DFT results

compound  symmetry  method  states at the Fermi level per eV per atom of its element (Sr 4d)  states at the Fermi level per eV per atom of its element (Pd 4d)  states at the Fermi level per eV per atom of its element (Si 3p)
Sr2Pd2Si  Fdd2  DFT (r2SCAN)  0.12  0.049  0.13